Calculated properties

compound; space group; theory; smallest direct bandgap in single-shot GW (G₀W₀) with spin–orbit effects [eV]; calculated E_g,dir − E_g (G0W0+SOC) [eV]
Be3ZnSe4; Pmn2_1; G0W0@r²SCAN (with r²SCAN's spin-orbit coupling added); 4.54; 0.12
BiSbO2S; C2/m; G0W0@r²SCAN (with r²SCAN's spin-orbit coupling added); 2.33; 0.00
Hf3Sc4S12; C2/m; G0W0@r²SCAN (with r²SCAN's spin-orbit coupling added); 3.00; 0.53
InClF2; Cmcm; G0W0@r²SCAN (with r²SCAN's spin-orbit coupling added); 5.31; 0.00